Simulation summary

Compound & Symmetry & System & Theory & Remark & Result \\
\hline
GeSi2 & I41/amd & (110) surface, 6.9 Å film, hydrogen-capped & WC & - & EA 3.53 eV \\
MnGaGe & P4/nmm & Co substituting for Ge, 1 in 8 & r2SCAN meta-GGA & - & DOS near EF (about ±0.4 eV) 0.418 states/eV per atom; spin polarisation in the vicinity of the Fermi level -15.18 %; net μ_spin per cell 27.21 μ_B; largest local spin magnetic moment μ_spin 3.518 μ_B \\
monoclinic Mg5Au6Ga & C2/m & - & DFT (PBEsol) & doubtful & DOS near EF (about ±0.4 eV) 0.326 states/eV per atom \\
orthorhombic Au2HgGeS4 & Pmn21 & - & DFT (PBEsol) & - & mean atomic volume 22.3 Å^3/atom \\
(100)-oriented tetragonal SrIrGe3 surface & I4mm & 6.7 Å film & HSE06 hybrid DFT & - & calculated energy band gap 0.00 eV \\
trigonal Sb4AsTe7 & P-3m1 & - & sX-LDA & - & DOS near EF (about ±0.4 eV) 0.349 states/eV per atom \\
(100)-oriented tetragonal YIr4Ge6 surface & I-42m & 9.9 Å film & DFT (PBEsol) & - & DOS near EF (about ±0.2 eV) 0.415 states/eV per atom \\
(110)-oriented tetragonal PtNi5 surface & P4/mmm & 3.6 Å film & optPBE-vdW & doubtful: it includes the strain energy of another functional's geometry & surface energy σ 2.13 J/m^2 \\
As2O3 (arsenic trioxide) & - & Si-for-As substitution (site 2 of 2) in a sheet, 1 in 8 & r2SCAN+D3(BJ) & doubtful & EA 2.75 eV \\
orthorhombic Co4SiGe & Pmc21 & neutral antisite Co on the Si sublattice, 24-atom cell & r2SCAN meta-GGA & - & mean outward displacement of first-shell atoms from the defect site 0.012 Å; maximum atomic displacement in the host lattice 0.063 Å \\
cubic Mn3Co & Fm-3m & - & PET-OMat-S (machine-learned potential) & without LO-TO splitting & top zone-centre optical mode 244 cm⁻¹ \\
(100)-oriented monoclinic FeIr2 surface & C2/m & 9.3 Å film & r2SCAN meta-GGA & not the ground state; doubtful & WF 5.02 eV \\
rhombohedral W2Fe3Al2 & R3m & - & r2SCAN meta-GGA & - & calculated widest band gap in the vicinity of the Fermi level 0.215 eV; calculated HOMO-LUMO energy gap ΔEHL 0.215 eV \\
Ti2Co3Al2 & R3m & - & HSEsol & - & net spin moment 0.87 Bohr magnetons per atom \\
monoclinic Ca3Al2P4 & C2/c & Ga-for-Al substitution, 1 in 8 & HSE06 hybrid DFT & - & calculated widest band gap in the vicinity of the Fermi level 1.910 eV; calculated HOMO-LUMO energy gap ΔEHL 1.910 eV \\
monoclinic TaNb2Mo2W6 & Cm & - & r2SCAN meta-GGA & - & mean interatomic distance between tungsten and its 8 nearest neighbouring atoms 2.764 Å; mean interatomic distance between molybdenum and its 8 nearest neighbouring atoms 2.760 Å \\
(010)-oriented R-niobium pentoxide surface & C2/m & 3.8 Å film & HSE03 & doubtful: it includes the strain energy of another functional's geometry & surface energy σ 0.60 J/m^2 \\
α-GeSe & Pnma & Nb substituting for Ge, 6.25% Nb & DFT-LDA & doubtful: the moment doesn't fit the electron count, so bands are partly filled on this k-mesh & net μ_spin per cell 2.889 μ_B; largest local spin magnetic moment μ_spin 1.937 μ_B \\
β-mercury & - & neutral vacancy, 32-atom cell & r2SCAN meta-GGA & doubtful: it relaxed to a cell whose proportions differ from the given one's by over 8% & DOS near EF (about ±0.4 eV) 0.163 states/eV per atom \\
TaMoCo5Al & Amm2 & neutral Al-on-Co antisite (site 3 of 3), 32-atom cell & r2SCAN meta-GGA & - & mean outward displacement of first-shell atoms from the defect site 0.041 Å; maximum atomic displacement in the host lattice 0.163 Å \\
tetragonal Ir8Cu & I4/mmm & - & HSE06 hybrid DFT & doubtful: it includes the strain energy of another functional's geometry & heat of formation 0.11 eV/atom \\
(110)-oriented monoclinic Fe5O8 surface & C2/m & 9.5 Å film & r2SCAN meta-GGA & - & mean NN distance 1.874 Å; film thickness (nucleus to nucleus) 8.592 Å; smallest interatomic separation 1.748 Å \\
cubic indium oxide & - & Gd-for-In substitution (site 2 of 2), 1 in 16 & r2SCAN meta-GGA & - & ΔE_sub -4.26 eV \\
(010)-oriented monoclinic Nb2NiAs surface & P21/m & 5.4 Å film & PBEsol+DMFT & - & maximum long-time d-shell magnetic moment in the paramagnetic phase 0.193 μ_B; largest unscreened (instantaneous) d-shell local moment 1.800 μ_B; quasiparticle mass enhancement factor m*/mb 1.212 \\
(10-11)-oriented rhombohedral Sc4Pt2Ag surface & R-3m & 11.8 Å film & BEEF-vdW & doubtful: it includes the strain energy of another functional's geometry & surface energy σ 1.35 J/m^2 \\
NaBH3 & P-1 & (110) surface, 11.2 Å film & DFT (PBEsol) & - & EA 0.83 eV \\
tetragonal In7P2As2Sb3 & I-4m2 & - & vdW-DF2 & - & calculated HOMO-LUMO energy gap ΔEHL 0.000 eV \\
(110)-oriented cubic SrCaSn surface & F-43m & 10.9 Å film & PET-OMAD-S (machine-learned potential) & - & surface energy σ 0.54 J/m^2 \\
PdNiAuIn2 & P3m1 & - & r2SCAN+rVV10 & - & heat of formation -0.31 eV/atom \\
SC16 gallium arsenide & - & Cl-for-As substitution, 1 in 16 & rev-vdW-DF2 & doubtful: it includes the strain energy of another functional's geometry & ΔE_sub -0.06 eV \\
CaTaGe & P4/nmm & (101) surface, 14.3 Å film & AM05 & - & DOS near EF (about ±0.2 eV) 0.573 states/eV per atom \\
(001)-oriented tetragonal Sc2GaSn3 surface & I41/amd & 7.5 Å film & r2SCAN meta-GGA & - & WF 4.31 eV \\